Simulation summary

crystal  symmetry  theory  computed band gap [eV]
Rb2LiNbS4  Fddd  HSE06  3.28
ThTeSe  R-3m  r2SCAN+rVV10  2.09
rhombohedral MgCr2TiO6  R3  r2SCAN+U  2.56
tetragonal TcAl  P4/nmm  r2SCAN  0.00
tetragonal MgVGe  I4/mmm  r2SCAN  0.00
tetragonal HgInAlTe4  I-4  HSE06+D3  1.88
orthorhombic Na3Li  Cmmm  r2SCAN  0.00
YAcO2Cl2  Pmc21  HSE06  6.38